Simulation summary

trigonal Bi5NiPd10Te7 [P3m1]
functional: DFT (r2SCAN)
cell volume per atom: 22.4 Å3/atom